- Cl_O in amorphous In-Ga-Zn-O (In:Ga:Zn = 10:1:1), at the position of a host O atom formerly bound to In (2.01 Å), In (2.12 Å) and In (2.14 Å): HSE06 (relaxed in HSE06) (remark: a learned potential made the glass; not checked against measurements; one site in one model) energy of the oxygen vacancy filling reaction with half a molecule of Cl₂ (defect charge 0 unfilled and +1 filled, Fermi level at the conduction band minimum, negative if favoured) -1.36 eV, energy of the oxygen vacancy filling reaction with half a molecule of Cl₂ (defect charge +2 unfilled and +1 filled, Fermi level at the conduction band minimum, negative if favoured) -1.71 eV
- MgCl₂(101̄4) surface, ligand transfer Cl* + Hacac → acac* + HCl, which hands acac to a top Mg atom (originally bonded to 5 Cl), 1.56 nm² slab cell: r²SCAN+rVV10 (remark: the saddle may be that of another motion) zero-point correction to the activation barrier from the adsorbed state -0.12 eV, ZPE correction to E_TS (referenced to separated reactants) -0.11 eV
- gas-phase reaction Ni(acac)2 → Ni(CH3C(O)CHCO)(acac) + CH3, acac: acetylacetonate: PBE0-D3(BJ) (remark: not checked against measurements; a ground state's spin is unsure) reaction enthalpy at 298 K 310.1 kJ mol⁻¹, entropy of reaction at 298 K and 1 bar 192 J/(mol K)
- Hf(OMe)4 adsorbed on dried amorphous SiO2, with strained, exposed Si and 1.4 free OH per nm², coverage 0.69 per nm², reacted: split into HfC3H9O3 (on O and Si) and CH3O (on Si), 1 Hf-O bond opened: r²SCAN+rVV10 (remark: this method missed its lab check; one small patch, and a learned potential made the glass; counts from the monomer, though the vapour can be largely dimers; the surface is metastable, as it has a lower form; other products may be lower) E_ads for reactive adsorption from the gas phase (negative if exothermic) -5.58 eV
- the aqueous equilibrium [Ni(H2O)6]²⁺ + C3H3N2⁻ ⇌ [Ni(C3H4N2)(OH)(H2O)4]⁺ + H2O, ligand, in any protonation state: pyrazole: r²SCAN-D4/SMD//B3LYP-D4 with no outer waters (remark: the same calculation in ωB97M-V/SMD missed its lab check; the method's mean absolute error on like measurements is 8.8 log units) log10 of the stability constant at 25 °C 14.5
- borophosphosilicate glass (Si₂₈B₆P₄O₇₅, B:P:Si = 3:2:14), reaction Si-O + HF → Si-F + H-O of one molecule with one Si-O bond, one site chosen for a low-lying TS, d(Si–O) = 1.6 Å, ∠Si–O–Si = 138°, 4 O on the attacked Si, 2 Si on the leaving O: PBE0-D3(BJ) on r²SCAN+rVV10 geometries (remark: not checked against measurements; the glass is a bond-switching model) energy of the pre-reaction complex relative to the gas-phase molecule and the bare glass -0.26 eV
- [Ge(C₂H₃O₂)(OH)₄]⁻ + H₂O = [Ge(C₂H₃O₂)(OH)₅]²⁻ + H⁺ (aqueous), ligand, in any protonation state: acetate: ωB97M-V/C-PCM//B3LYP-D4 with no outer waters and a literature proton hydration energy (remark: the same calculation in ωB97M-V/SMD missed its lab check) ionisation constant pKa at 25 °C 22.5
- reaction chd* → cyclo[CH2CHCHCHCHCH]* + H* on Si-terminated Mo5Si3(110), chd: 1,3-cyclohexadiene: harmonic transition-state theory on rev-vdW-DF2 (remark: this method missed its lab check on barriers; the barrier may be too low, as DFT didn't follow the whole path) 200 °C forward rate constant, log10(k/s⁻¹) 4.1, 300 °C forward rate constant, log10(k/s⁻¹) 5.7, 400 °C forward rate constant, log10(k/s⁻¹) 6.9, common logarithm of the rate constant of the back reaction in s⁻¹ per site, at 300 °C and unit coverages 6.1, log10 of the fraction of gas-phase collisions with the surface that lead to reaction at 300 °C 0.0
- gaseous AlPhCl2, name: dichloro(phenyl)aluminium: PBE0-D3(BJ)//ωB97X-D3(BJ) (remark: not checked against measurements) vertical ionization potential 9.42 eV, IE_ad 9.12 eV, adiabatic electron affinity 1.05 eV, negative-ion vertical detachment energy 2.13 eV
- YPdSi in Pmmn, r2SCAN structure, axes a < c < b: LAK + Boltzmann transport with a constant mean free path (remark: the same calculation in r2SCAN missed its lab check; so anisotropic that a polycrystal's value can lie far from the mean) effective carrier density derived from the magnitude of the averaged Hall coefficient at 295 K 1.50 ×10²² cm⁻³, Hall mobility per nm of mean free path at 295 K 1.61 cm2/V·s
- the reaction CHCHC* → CHC* + CH* on Rh(111) precovered with 4.0 I per nm², 1.01 nm² cell: RPBE//rev-vdW-DF2 forward barrier E_a,fwd, referenced to the adsorbed reactant 1.24 eV, activation barrier for the back reaction starting from separately adsorbed products 0.94 eV, transition-state energy relative to that on the clean surface, both referenced to the gas phase 0.83 eV
- gas-phase dissociative ionization e⁻ + SnMe3(iPr) → SnMe3⁺ + iPr + 2 e⁻: B2GP-PLYP-D3(BJ)//ωB97X-D3(BJ) (remark: not checked against measurements) thermochemical reaction threshold ΔE(0 K) 8.93 eV